At the harmonic transition-state theory on r2SCAN+rVV10//rev-vdW-DF2 level, the reaction Rh(EtCp)(cod)* + O* → Rh(cyclo[CCH2CH2CHCHCH2CH2CH])(EtCp)* + OH* on Rh(211) (cod: 1,5-cyclooctadiene) (remark: the same calculation in rev-vdW-DF2 missed its lab check on barriers; an adsorbate's ring lies on the surface, and has nearly left its metal; the slab's lower magnetic state isn't used) shows a log10 of the forward rate constant in s⁻¹ (200 °C, per site at unit coverages) of 5.7, a log10 of the forward rate constant in s⁻¹ (300 °C, per site at unit coverages) of 7.0, a log10 of the forward rate constant in s⁻¹ (400 °C, per site at unit coverages) of 7.9 and a log10 of the backward rate constant in s⁻¹ (300 °C, per site at unit coverages) of 1.7. At the harmonic transition-state theory on RPBE//rev-vdW-DF2 level, the reaction Mo((CH3)3CN)2(N(CH3)2)2* → Mo((CH3)3CN)2(N(CH3)2)* + N(CH3)2* on Si-terminated tetragonal MoSi2(112) precovered with 4.8 H per nm² (1.65 nm² cell) (remark: may be too fast, as any rise to the separated fragments isn't counted; the reactant is unbound in this method, so this means little) shows a log10 of the forward rate constant in s⁻¹ (200 °C) of 11.1, a log10 of the forward rate constant in s⁻¹ (300 °C) of 11.5 and a log10 of the forward rate constant in s⁻¹ (400 °C) of 11.8. According to harmonic transition-state theory on r2SCAN+rVV10//rev-vdW-DF2, the reaction Al(Me-amd)(CH3)2* → Al(Me-amd)(CH3)* + CH3* on Al-terminated NiAl(100) (Me-amd: N,N'-dimethylacetamidinate) (remark: the same calculation in rev-vdW-DF2 missed its lab check on barriers; close to its periodic image, so may depend on the cell's size) has a log10 of the forward rate constant in s⁻¹ (200 °C) of 7.6, a log10 of the forward rate constant in s⁻¹ (300 °C) of 8.6, a log10 of the forward rate constant in s⁻¹ (400 °C) of 9.3, a log10 of the backward rate constant in s⁻¹ (300 °C, per site at unit coverages) of 3.3 and a log10 of the reaction probability per collision from the gas (300 °C) of 0.0. According to harmonic transition-state theory on rev-vdW-DF2, the reaction CCC* → C2* + C* on Al-terminated D023-ZrAl3(110) (remark: this method missed its lab check on barriers; the surface itself rearranges) has a log10 of the forward rate constant in s⁻¹ (200 °C) of -9.4, a log10 of the forward rate constant in s⁻¹ (300 °C) of -5.4, a log10 of the forward rate constant in s⁻¹ (400 °C) of -2.6 and a log10 of the backward rate constant in s⁻¹ (300 °C, per site at unit coverages) of 6.0. According to harmonic transition-state theory on RPBE//rev-vdW-DF2, decomposition of adsorbed RuO3(OH) to adsorbed RuO3 and adsorbed OH on Al/Ru-terminated RuAl(110) (remark: further bonds break past the saddle) has a log10 of the forward rate constant in s⁻¹ (200 °C) of 8.6, a log10 of the forward rate constant in s⁻¹ (300 °C) of 9.3, a log10 of the forward rate constant in s⁻¹ (400 °C) of 9.8 and a log10 of the backward rate constant in s⁻¹ (300 °C, per site at unit coverages) of 6.3. According to harmonic transition-state theory on rev-vdW-DF2, the reaction Si2H6* → SiH3SiH2* + H* on Ni/Si-terminated NiSi(010) (axes b < a < c) (remark: this method missed its lab check on barriers; an adsorbate has partly split; further bonds break past the saddle) has a log10 of the forward rate constant in s⁻¹ (200 °C) of 11.2, a log10 of the forward rate constant in s⁻¹ (300 °C) of 11.6 and a log10 of the forward rate constant in s⁻¹ (400 °C) of 11.9. At the harmonic transition-state theory on rev-vdW-DF2 level, the reaction IrCl(CO)3* → IrCl(CO)2* + CO* on Al/Ir-terminated IrAl(110) precovered with 3.9 C2H5 per nm² (1.02 nm² cell) (remark: this method missed its lab check on clean surfaces' barriers; may be too fast, as any rise to the separated fragments isn't counted) shows a log10 of the forward rate constant in s⁻¹ (200 °C) of 8.9, a log10 of the forward rate constant in s⁻¹ (300 °C) of 9.6 and a log10 of the forward rate constant in s⁻¹ (400 °C) of 10.1. At the harmonic transition-state theory on r2SCAN+rVV10//rev-vdW-DF2 level, the reaction Ti(CH3CH(CH3)O)* + H* → Ti* + CH3CH(CH3)OH* on Si/Ti-terminated Ti5Si3(0001) (remark: the same calculation in rev-vdW-DF2 missed its lab check on barriers; run without spin, with rev-vdW-DF2's change with spin added; the program warned about an electronic state; the saddle is only one stage's, and another may be higher; DFT didn't follow the whole path) shows a log10 of the forward rate constant in s⁻¹ (200 °C, per site at unit coverages) of -15.5, a log10 of the forward rate constant in s⁻¹ (300 °C, per site at unit coverages) of -10.2, a log10 of the forward rate constant in s⁻¹ (400 °C, per site at unit coverages) of -6.5 and a log10 of the backward rate constant in s⁻¹ (300 °C, per site at unit coverages) of 13.1. According to harmonic transition-state theory on RPBE//rev-vdW-DF2, CH3CH2I* → C2H5* + I* on Ru(0001) precovered with 9.8 O/nm² (1.02 nm² cell) (remark: a structure isn't fully relaxed) has a log10 of the forward rate constant in s⁻¹ (200 °C) of 6.5, a log10 of the forward rate constant in s⁻¹ (300 °C) of 7.8 and a log10 of the forward rate constant in s⁻¹ (400 °C) of 8.7. According to harmonic transition-state theory on optB88-vdW//rev-vdW-DF2, the reaction Ir(cyclo[CCHCHCHCH])(CO)2* → Ir(CO)2* + cyclo[CCHCHCHCH]* on Si-terminated IrSi(011) (axes b < a < c) (remark: the same calculation in rev-vdW-DF2 missed its lab check on barriers; an adsorbate's ring lies on the surface, and has nearly left its metal) has a log10 of the forward rate constant in s⁻¹ (200 °C) of 7.0, a log10 of the forward rate constant in s⁻¹ (300 °C) of 8.2 and a log10 of the forward rate constant in s⁻¹ (400 °C) of 9.1. According to harmonic transition-state theory on r2SCAN+rVV10//rev-vdW-DF2, the reaction Ni(CH2CHCH2)(Cp)* → Ni(CH2CHCH)(Cp)* + H* on Ni-terminated δ-Ni2Si(100) (axes b < a < c) precovered with 2.9 N(CH3)2 per nm² (1.05 nm² cell) (remark: the same calculation in rev-vdW-DF2 missed its lab check on clean surfaces' barriers; the layer rearranges into a higher form than its reference, and a lower one may exist; an adsorbate's ring lies on the surface, and has nearly left its metal; the surface itself rearranges; may be too fast, as any rise to the separated fragments isn't counted) has a log10 of the forward rate constant in s⁻¹ (200 °C) of 6.4, a log10 of the forward rate constant in s⁻¹ (300 °C) of 7.6 and a log10 of the forward rate constant in s⁻¹ (400 °C) of 8.4. According to harmonic transition-state theory on r2SCAN+rVV10//rev-vdW-DF2, the reaction Ti(CH3)2Cp2* → Ti(CH3)Cp2* + CH3* on Si-terminated C54-TiSi2(111) precovered with 7.7 CH3 per nm² (1.82 nm² cell) (remark: the same calculation in rev-vdW-DF2 missed its lab check on clean surfaces' barriers; the surface itself rearranges; may be too fast, as any rise to the separated fragments isn't counted) has a log10 of the forward rate constant in s⁻¹ (200 °C) of -0.2, a log10 of the forward rate constant in s⁻¹ (300 °C) of 1.9, a log10 of the forward rate constant in s⁻¹ (400 °C) of 3.4 and a log10 of the reaction probability per collision from the gas (300 °C, if the layer doesn't block it) of -10.4. According to harmonic transition-state theory on rev-vdW-DF2, the reaction Ir(hfac)(CO)2* + O* → Ir(CO)2* + CF3C(O)2CHC(CF3)O* on Ir(211) precovered with 5.5 O per nm² (1.82 nm² cell, hfac: hexafluoroacetylacetonate) (remark: this method missed its lab check on clean surfaces' barriers; the layer rearranges into a higher form than its reference, and a lower one may exist; the barrier may be too high, as the path starts above the reactants' lowest state; the search may have missed a lower arrangement of the layer; the barrier may be too low, as DFT didn't follow the whole path; DFT didn't follow the whole path; may be too fast, as any rise to the separated fragments isn't counted) has a log10 of the forward rate constant in s⁻¹ (200 °C, per site at unit coverages) of 0.1, a log10 of the forward rate constant in s⁻¹ (300 °C, per site at unit coverages) of 2.4 and a log10 of the forward rate constant in s⁻¹ (400 °C, per site at unit coverages) of 4.1. At the harmonic transition-state theory on rev-vdW-DF2 level, the reaction Hf(NH2)I3* → Hf(NH2)I2* + I* on Hf/N-terminated HfN(100) (remark: this method missed its lab check on barriers) shows a log10 of the forward rate constant in s⁻¹ (200 °C) of 5.7, a log10 of the forward rate constant in s⁻¹ (300 °C) of 6.9, a log10 of the forward rate constant in s⁻¹ (400 °C) of 7.8 and a log10 of the backward rate constant in s⁻¹ (300 °C, per site at unit coverages) of 11.4. At the harmonic transition-state theory on optB88-vdW//rev-vdW-DF2 level, the reaction Al(iPr-amd)(CH3)* → Al(iPr-amd)* + CH3* on Al/Cu-terminated η2-CuAl(001) (axes b < c < a) (iPr-amd: N,N'-diisopropylacetamidinate) (remark: the same calculation in rev-vdW-DF2 missed its lab check on barriers; the barrier may be far too high, as the path may not begin at the reactant's lowest pose) shows a log10 of the forward rate constant in s⁻¹ (200 °C) of 2.4, a log10 of the forward rate constant in s⁻¹ (300 °C) of 4.8, a log10 of the forward rate constant in s⁻¹ (400 °C) of 6.4 and a log10 of the backward rate constant in s⁻¹ (300 °C, per site at unit coverages) of 8.5. At the harmonic transition-state theory on RPBE//rev-vdW-DF2 level, the surface reaction CoH(PF3)4* + H* ⟶ Co(PF3)4* + H2* on the Co/Si-terminated CoSi2(110) slab shows a log10 of the forward rate constant in s⁻¹ (200 °C, per site at unit coverages) of 3.5, a log10 of the forward rate constant in s⁻¹ (300 °C, per site at unit coverages) of 5.3, a log10 of the forward rate constant in s⁻¹ (400 °C, per site at unit coverages) of 6.6 and a log10 of the backward rate constant in s⁻¹ (300 °C, per site at unit coverages) of 13.1. According to harmonic transition-state theory on rev-vdW-DF2, the reaction cyclo[CCHCHCHCH]* → CHCHCHCHC* on Al/Cu-terminated θ-CuAl2(101) (remark: this method missed its lab check on barriers) has a log10 of the forward rate constant in s⁻¹ (200 °C) of -3.8, a log10 of the forward rate constant in s⁻¹ (300 °C) of -0.8, a log10 of the forward rate constant in s⁻¹ (400 °C) of 1.3 and a log10 of the backward rate constant in s⁻¹ (300 °C) of 4.5. According to harmonic transition-state theory on r2SCAN+rVV10//rev-vdW-DF2, CH4* → CH3* + H* on Mo(321) at a CH3 precoverage of 7.2 nm⁻² (1.11 nm² cell) (remark: the same calculation in rev-vdW-DF2 missed its lab check on clean surfaces' barriers; the search may have missed a lower arrangement of the layer) has a log10 of the forward rate constant in s⁻¹ (200 °C) of 1.4, a log10 of the forward rate constant in s⁻¹ (300 °C) of 2.9, a log10 of the forward rate constant in s⁻¹ (400 °C) of 4.0, a log10 of the backward rate constant in s⁻¹ (300 °C, per site at unit coverages) of -0.1 and a log10 of the reaction probability per collision from the gas (300 °C, if the layer doesn't block it) of -8.2. At the harmonic transition-state theory on rev-vdW-DF2 level, the reaction SiH3N(CH3)2* → N(CH3)2* + SiH3* on Ru/Si-terminated CsCl-type RuSi(110) precovered with 7.2 Cl per nm² (0.97 nm² cell) (remark: this method missed its lab check on clean surfaces' barriers; the surface itself rearranges; the layer rearranges into a higher form than its reference, and a lower one may exist; the barrier may be too high, as the path starts above the reactants' lowest state; only an estimate, as no saddle converged; may be too fast, as any rise to the separated fragments isn't counted) shows a log10 of the forward rate constant in s⁻¹ (200 °C) of -19.3, a log10 of the forward rate constant in s⁻¹ (300 °C) of -14.0 and a log10 of the forward rate constant in s⁻¹ (400 °C) of -10.2. At the harmonic transition-state theory on r2SCAN+rVV10//rev-vdW-DF2 level, the reaction SiF2* → SiF* + F* on Si-terminated ZrSi2(021) (axes c < a < b) (remark: the same calculation in rev-vdW-DF2 missed its lab check on barriers; the barrier may be too low, as DFT didn't follow the whole path) shows a log10 of the forward rate constant in s⁻¹ (200 °C) of 4.4, a log10 of the forward rate constant in s⁻¹ (300 °C) of 5.8, a log10 of the forward rate constant in s⁻¹ (400 °C) of 6.8, a log10 of the backward rate constant in s⁻¹ (300 °C, per site at unit coverages) of 3.8 and a log10 of the reaction probability per collision from the gas (300 °C) of 0.0. According to harmonic transition-state theory on optB88-vdW//rev-vdW-DF2, Al(CH3)2Cl* → Al(CH3)Cl* + CH3* on the Al/Co-terminated CoAl(110) surface with 14.3 preadsorbed Al atoms/nm² (0.91 nm² cell) (remark: the same calculation in rev-vdW-DF2 missed its lab check on clean surfaces' barriers; it may split as it lands; may be too fast, as any rise to the separated fragments isn't counted) has a log10 of the forward rate constant in s⁻¹ (200 °C) of 12.6, a log10 of the forward rate constant in s⁻¹ (300 °C) of 12.8 and a log10 of the forward rate constant in s⁻¹ (400 °C) of 12.8. According to harmonic transition-state theory on optB88-vdW//rev-vdW-DF2, the reaction NiCp2* → Ni(cyclo[CCHCHCHCH])(Cp)* + H* on Al-terminated Ni2Al3(10-11) (remark: the same calculation in rev-vdW-DF2 missed its lab check on barriers) has a log10 of the forward rate constant in s⁻¹ (200 °C) of 0.6, a log10 of the forward rate constant in s⁻¹ (300 °C) of 2.8, a log10 of the forward rate constant in s⁻¹ (400 °C) of 4.4, a log10 of the backward rate constant in s⁻¹ (300 °C, per site at unit coverages) of -20.0 and a log10 of the reaction probability per collision from the gas (300 °C) of 0.0. At the harmonic transition-state theory on r2SCAN+rVV10//rev-vdW-DF2 level, the reaction Si3H8* → SiH3SiH2* + SiH3* on Co/Si-terminated CoSi(100) precovered with 3.4 CH2CHCH2 per nm² (1.17 nm² cell) (remark: the same calculation in rev-vdW-DF2 missed its lab check on clean surfaces' barriers; the layer rearranges into a higher form than its reference, and a lower one may exist; it may split as it lands; the barrier may be far too high, as the path may not begin at the reactant's lowest pose; a lower path, on which other bonds change too, may exist; the slab's lower magnetic state isn't used) shows a log10 of the forward rate constant in s⁻¹ (200 °C) of -15.0, a log10 of the forward rate constant in s⁻¹ (300 °C) of -10.4 and a log10 of the forward rate constant in s⁻¹ (400 °C) of -7.1. According to harmonic transition-state theory on optB88-vdW//rev-vdW-DF2, the decomposition of SiHCl3* to SiCl3* + H* over silicon-terminated Mo3Si(110) with preadsorbed iodine (5.9 atoms/nm²) (1.35 nm² cell) (remark: the same calculation in rev-vdW-DF2 missed its lab check on clean surfaces' barriers; the barrier may be too high, as the path starts above the reactants' lowest state; the layer rearranges into a higher form than its reference, and a lower one may exist; may be too fast, as any rise to the separated fragments isn't counted) has a log10 of the forward rate constant in s⁻¹ (200 °C) of -6.1, a log10 of the forward rate constant in s⁻¹ (300 °C) of -3.0, a log10 of the forward rate constant in s⁻¹ (400 °C) of -0.8 and a log10 of the reaction probability per collision from the gas (300 °C, if the layer doesn't block it) of -15.7.